First-principles data

TiAu3 [P4/mmm] | LDA | electronic DOS in a window of about ±0.2 eV centered on the Fermi energy 0.751 states/eV per atom | mean carrier speed at the Fermi energy 4.661 10⁵ m/s
TaPd6Al [P4/mmm] | HSE06 | electronic DOS in a window of about ±0.2 eV centered on the Fermi energy 0.114 states/eV per atom
NbCuZn [P-6m2] | r2SCAN | electronic DOS in a window of about ±0.2 eV centered on the Fermi energy 0.604 states/eV per atom | mean carrier speed at the Fermi energy 3.384 10⁵ m/s | directionally averaged bare plasma frequency 4.539 eV | free-carrier plasma energy in the ab plane 3.156 eV | ħω_p,c 6.472 eV | orientation-averaged ρλ product 10.62 10⁻¹⁶ Ω m²
TaAu3 [I4/mmm] | PBEsol | electronic DOS in a window of about ±0.2 eV centered on the Fermi energy 0.370 states/eV per atom | mean carrier speed at the Fermi energy 5.459 10⁵ m/s | directionally averaged bare plasma frequency 4.320 eV | free-carrier plasma energy in the ab plane 4.344 eV | ħω_p,c 4.272 eV | orientation-averaged ρλ product 15.82 10⁻¹⁶ Ω m²
antiperovskite La3InO, at 0.5 GPa | HSE06 | electronic DOS in a window of about ±0.2 eV centered on the Fermi energy 0.477 states/eV per atom
Sc3Sb2S [Immm] | optB88-vdW | electronic DOS in a window of about ±0.2 eV centered on the Fermi energy 0.401 states/eV per atom
NbTiCN [R3m] | TM | electronic DOS in a window of about ±0.2 eV centered on the Fermi energy 0.345 states/eV per atom | mean carrier speed at the Fermi energy 6.324 10⁵ m/s
Nb3B2 [P4/mbm] | r2SCAN | electronic DOS in a window of about ±0.2 eV centered on the Fermi energy 0.270 states/eV per atom
Cu2GaAl3 [P-4m2] | vdW-DF2 | electronic DOS in a window of about ±0.2 eV centered on the Fermi energy 0.295 states/eV per atom
InGaSb2 [Pmm2] | r2SCAN | electronic DOS in a window of about ±0.2 eV centered on the Fermi energy 0.369 states/eV per atom | mean carrier speed at the Fermi energy 10.64 10⁵ m/s
T′-lanthanum cuprate, under biaxial strain of +2% in the (110) plane | r2SCAN+D4 | electronic DOS in a window of about ±0.2 eV centered on the Fermi energy 0.108 states/eV per atom | E_strain 10.15 meV atom⁻¹ | mean in-plane stress (negative in compression) 5.549 GPa
Co3Al2Ge2 [Immm], under biaxial strain of +1% in the (100) plane | AM05 | electronic DOS in a window of about ±0.2 eV centered on the Fermi energy 0.468 states/eV per atom